Simulation summary

15R-ZnS (space group R3m), started as R3m (form 2) by PET-OMat-S (machine-learned potential) => formation enthalpy -0.82 eV atom⁻¹ [experiment: ZnS (zinc blende, F-43m): formation enthalpy -203 kJ/mol (298 K)]
PtSi (space group P63mc) by PBE => B_0 102 GPa
YAlSe3 (space group R-3c) by PW91 (remark: doubtful: it includes the strain energy of another functional's geometry) => formation enthalpy -1.19 eV atom⁻¹
HgZn3Te4 (space group P3m1), -1.5% biaxial strain in the (11-20) plane by r2SCAN => atomic volume 29.7 Å³ per atom